At the RPBE on r²SCAN geometries level, vacancy-mediated W diffusion in Nb$_4$N$_3$ (I4/mmm) (on Nb's site, paired with a vacancy of Nb, rich limits set by the pure elements or spontaneous vacancies, ignoring other compounds) (remark: the same calculation in r2SCAN missed its lab check; diffusion in real samples may be far faster) shows an activation energy of diffusion with equilibrium vacancies, Nb-rich of 4.82 eV and an activation energy of diffusion with equilibrium vacancies, N-rich of 3.45 eV.